Calculated properties

## PtPdNiSi in Pmc21
PET-OMat-S (machine-learned potential) results
remark: without LO-TO splitting
highest optical phonon frequency at Γ: 406 cm⁻¹

## AgF2Li in I-42d, No. 122
LDA results
calculated minimum direct band gap: 1.125 eV

## HfN8Ti7 in P2/m, No. 10, -1% biaxial strain in the (100) plane
PBEsol results
maximum first-shell Ti–neighbour separation r_max: 2.172 Å
relative change in the (100) interplanar spacing: 0.623 %

## ITl, 2D slab
PBEsol results
remark: without LO-TO splitting
highest optical phonon frequency at Γ: 89 cm⁻¹